Calculated properties

## AlN(10-10), with one F on each top Al and one H on each top N, after replacing 4.3 N per nm² by 3 F each, reaction N(surface) + 3 HF(g) → 3 F(surface) + NH3(g), surface unit cell of 0.93 nm²
rev-vdW-DF2//r2SCAN+rVV10 results
remark: not checked against measurements; a rebuilt layer, which a real surface needn't reach
avg. reaction energy, zero to current coverage: -2.66 eV
average ΔE of reaction over the coverage range from 3.2 per nm² to the present coverage: -3.41 eV

## thermal ALD of IrSi on Si-terminated IrSi(011) (axes b < a < c) from IrCl3, then SiH2I2, doses: 10 Pa for 2 s then 100 Pa for 10 s, with 5 s purges
a mean-field microkinetic model on r2SCAN+rVV10//rev-vdW-DF2 (worse than guessing on published processes) results
remark: this model missed its lab check; growth from the precursor alone may be false; some by-products' volatility is assumed; saturation is unsure, as dense layers rebuild the surface; self-limited growth, off the film's composition
net GPC (Ir, 100 °C): 6.1 atoms/nm²
net GPC (Si, 100 °C): 3.2 atoms/nm²

## gas-phase reaction Hf(tBu)(OMe)3 → HfH(OMe)3 + Me2C=CH2
ωB97M-V//PBE0-D3(BJ) results
remark: not checked against measurements
enthalpy of activation, ΔH‡, at T = 298 K for one step: 150.6 kJ mol⁻¹
Gibbs free energy of activation at 298 K and 1 bar (one step): 151 kJ mol⁻¹
Gibbs free energy of activation at 500 K and 1 bar (one step): 151 kJ mol⁻¹
Gibbs free energy of activation at 700 K and 1 bar (one step): 151 kJ mol⁻¹

## SiBr$_3$_ad → SiBr$_2$_ad + Br_ad on TiSi$_2$(021) (C49 phase, Si termination, axes b > c > a)
harmonic transition-state theory on optB88-vdW//rev-vdW-DF2 results
remark: the same calculation in rev-vdW-DF2 missed its lab check on barriers; the saddle is mainly another motion than the bond's breaking
log10 of the forward rate coefficient in s⁻¹ at 200 °C: 9.0
log10 of the forward rate coefficient in s⁻¹ at 300 °C: 9.6
log10 of the forward rate coefficient in s⁻¹ at 400 °C: 10.0
log10 of the reverse rate constant in s⁻¹ at 300 °C, per site at unit coverages: 4.0

## gas-phase reaction e + Se(CF$_3$)Cl → Se(CF$_3$) + Cl⁺ + 2e
PBE0-D3(BJ)//ωB97X-D3(BJ) results
remark: not checked against measurements
thermochemical onset at 0 K: 15.60 eV

## gaseous TiCpBr3, name: tribromo(cyclopentadienyl)titanium
binary-encounter-Bethe (BEB) theory on Hartree-Fock orbitals with an ωB97M-V threshold results
remark: not checked against measurements; Hartree-Fock's electronic state may differ from DFT's
maximum total electron-impact ionization cross section: 24.7 Å²
electron energy at the peak of the ionisation cross section: 69 eV

## vacuum-separated HfO$_2$ (101) slab containing 8 cation planes and constructed from the non-centrosymmetric orthorhombic structure (space group Pca2_1), polar c axis, coverage of 5 H$_2$O per 36 Å² on each face
PBEsol on r2SCAN+rVV10 geometries results
remark: the same calculation in r2SCAN+rVV10 missed its lab check; includes the effect of the field from its faces' net charge; it may have no barrier to the lower form; only metastable
energy of adsorption on the initially bare film, per H$_2$O (negative when energetically favoured): -1.200 eV

## Σ9 (221)[1-10] symmetric tilt grain boundary in diamond-cubic Si
HSE06 results
remark: from thin grains and few k-points, so it can be tenths of an eV off
calculated band gap E$_g$: 1.30 eV
E$_{HOMO}$ − E$_{VBM}$,bulk: -0.06 eV
lowest unoccupied level relative to the bulk CBM: 0.10 eV

## gaseous CoF2(OH), name: difluoro(hydroxo)cobalt
ωB97M-V//ωB97X-D3(BJ) results
2S+1 (ground state): 5

## Cu(111) with an adatom, reaction Cu* + Hacac(g) → Cu(acac)(g) + 0.5 H2(g) at the added Cu atom (originally bonded to 3 Cu), 1.37 nm² cell
RPBE//r2SCAN+rVV10 results
remark: not checked against measurements
overall ΔE per removed atom: 1.21 eV

## two-atom system of uncharged Cs and La in free space, lowest-energy state found, with respect to the isolated atoms
scalar-relativistic LDA results
remark: not checked against measurements
interatomic potential at 1.4 Å: 86.34 eV
interatomic potential at 1.5 Å: 61.99 eV
interatomic potential at 1.6 Å: 43.48 eV
interatomic potential at 1.8 Å: 21.58 eV
interatomic potential at 2 Å: 10.31 eV
interatomic potential at 2.2 Å: 4.453 eV

## amorphous In-Ga-Zn-O (In:Ga:Zn = 1:1:4), O atom (bonded to 2 In and 2 Zn; 2.76 Å from the defect) at interstitial H (charge +1; as a hydroxyl; nearest metals Ga at 2.5 Å, Zn at 2.5 Å, Zn at 2.6 Å, Zn at 2.7 Å and In at 2.8 Å)
r2SCAN results
remark: such values missed their lab check; a learned potential made the glass; the sign means little, as η is near 1
C_Q(¹⁷O): -2.97 MHz
EFG asymmetry parameter η: 0.94

## one W atom on defect-free freestanding single-layer 1T-HfS$_2$
HSE06+rVV10 on r2SCAN+rVV10 geometries results
remark: not checked against measurements
activation energy for penetration of the sheet from the site where it lands: 2.65 eV

## MgZn2-type ScOs$_2$, DFT-r2SCAN optimised crystal structure
r2SCAN results
v$_F$ (Fermi-surface average): 3.69 ×10⁵ m/s

## surface step cyclo[CH(SiCl$_3$)CHCHCHCH]* → cyclo[CH(SiCl$_2$)CHCHCHCH]* + Cl* on the Ru/Si-terminated CsCl-type RuSi(110) surface
harmonic transition-state theory on optB88-vdW//rev-vdW-DF2 results
remark: the same calculation in rev-vdW-DF2 missed its lab check on barriers; DFT didn't follow the whole path
log10 of the forward rate coefficient in s⁻¹ at 200 °C: -2.1
log10 of the forward rate coefficient in s⁻¹ at 300 °C: 0.6
log10 of the forward rate coefficient in s⁻¹ at 400 °C: 2.5
log10 of the reverse rate constant in s⁻¹ at 300 °C, per site at unit coverages: -5.4
base-10 logarithm of the reactive sticking coefficient at 300 °C: -7.1

## tetragonal (P42/nmc) phase of Hf$_{0.5}$Zr$_{0.5}$O$_2$ doped with Y on 6.25% of cation sites, with 1.56% of the O sites vacant for charge compensation, on a (111) polar-phase template at +1% epitaxial strain, in its own energetically favored orientation, one Hf$_{15}$Zr$_{15}$Y$_2$O$_{63}$ quasirandom configuration
PBEsol results
remark: not checked against measurements; the tetragonal cell is distorted, and is tetragonal only on average
shortest lattice parameter of the pseudocubic cell: 5.083 angstrom
intermediate pseudo-cubic cell parameter: 5.102 angstrom
longest pseudocubic lattice constant: 5.188 angstrom